Simulation summary

We ran r2SCAN ΔSCF on r2SCAN+rVV10 geometries on a Mo atom (in Cl3Mo; bonded to 3 Cl, and to 2 O of the surface) of the adsorbed product of the step O-H* + O-MoCl4* → (O)2MoCl3* + HCl (earlier: MoCl5 binds at O-H and loses Cl as HCl) on amorphous SiO$_2$ surface at a coverage of 4.1 OH per nm² (surface coverage 0.69 nm⁻²) (remark: its lab check passed, but had no case like this; one small patch, and a learned potential made the glass; the surface is metastable, as it has a lower form; its calibration, in a metal, may not carry over; the product may have lower forms; less sure, as electrons probably drifted into a level that the hole pulls down; about the mean of a spin-split line; functionals disagree widely; less sure for a transition metal in a compound) and found that its Mo 3d5/2 binding energy (referenced to the vacuum level of the adsorbate-free surface, calibrated to one measured line) is 238.71 eV. We ran PBEsol ΔSCF on r2SCAN+rVV10 geometries on a surface Mo atom (bonded to 10 Mo, and to F and S of the adsorbate; level with the adsorbate-free surface's top heavy atom; one of 3 alike) beside reacted SF4 (split into S (on Mo) and 4 × F (on Mo)) on clean Mo(110) (surface coverage 0.89 nm⁻²) (remark: its lab check passed, but had no case like this; other products may be lower) and found that its binding energy of the Mo 3d5/2 photoemission line (zero at the Fermi level, calibrated using one measured line) is 227.91 eV and its Mo 3d5/2 core-level shift with respect to the substrate line is 0.02 eV. We ran r2SCAN ΔSCF on a Mo atom (bonded to 1 F at 2.14 Å and 9 Mo at 2.64 to 3.15 Å; bonded to the added F; in the electrode's outer plane) at interstitial F (1.7 Å into the amorphous SiO2 from the electrode's outer plane) in a stack of amorphous SiO2 between Mo(110) electrodes with 1.8 more O per nm² (remark: atoms' shifts narrowly missed their lab check; one small model of the interface; the stack has a lower, rebuilt form) and found that its Mo 3d5/2 CEBE (zero at E$_F$, scale calibrated to one measured line) is 228.07 eV and its Mo 3d XPS peak shift on the binding-energy scale, measured from the mean position inside the defect-free electrode is 0.00 eV. When a Mo atom (in F5Mo; bonded to 5 F, and to O of the surface) of reacted MoF6 (split into F5Mo (on O and W) and F (on W)) on W(110), with half a layer of O in threefold hollows (2×1) (coverage 0.88 per nm²) is calculated with r2SCAN ΔSCF on r2SCAN+rVV10 geometries (remark: its lab check passed, but had no case like this; its calibration, in a metal, may not carry over; other products may be lower; less sure for a transition metal in a compound), the binding energy of the Mo 3d5/2 photoemission line (zero at the Fermi level, calibrated using one measured line) is 230.49 eV. We ran HSE06 ΔSCF on r2SCAN+rVV10 geometries on a Mo atom (in Cl2MoO2; bonded to 2 O and 2 Cl, and to 2 F of the surface) of reacted MoO2Cl2 (turned into Cl2FMoO2 (with F from the slab, on F and Sn)) on SnO$_2$(110) (rutile, fluorinated, 4.7 terminal F nm⁻² + 4.7 bridging F nm⁻²) (surface coverage 0.78 nm⁻²) (remark: its lab check passed, but had no case like this; its calibration, in a metal, may not carry over; other products may be lower; functionals disagree widely; less sure for a transition metal in a compound) and found that its Mo 3d5/2 binding energy (referenced to the vacuum level of the adsorbate-free surface, calibrated to one measured line) is 240.21 eV.